First-principles data

MoPO4 (space group Cmcm), at 15 GPa
functional: PBEsol
remark: not the ground state
volume: 10 Å³ per atom

CoMn5 (space group Amm2, no. 38)
functional: SevenNet-0 (machine-learned potential)
lowest optical phonon at the zone centre (negative if imaginary): 38.33 cm⁻¹

CrIr3 (space group P6_3/mmc, no. 194)
functional: SevenNet-l3i5 (machine-learned potential)
volume: 14 Å³ per atom

CdMnTe2 (space group Cm)
functional: r2SCAN
hole mass (harmonic mean over directions): 0.353 m_e
largest spin moment on one atom: 4.382 μB

Au8Mg (space group I4/mmm, no. 139)
functional: r2SCAN
calculated band gap: 0.0 eV

Cd2FeRh4Zn (space group P4/mmm, no. 123)
functional: HSE06
remark: not the ground state
magnetic moment: 0.7 μB per atom

NbPd8Ti (space group P4/m, no. 83)
functional: HISS
volume: 15 Å³ per atom

Ge3Sn8C (space group P3m1), -1.5% biaxial strain in the (0001) plane
functional: PET-OMat-S (machine-learned potential)
volume: 29 Å³ per atom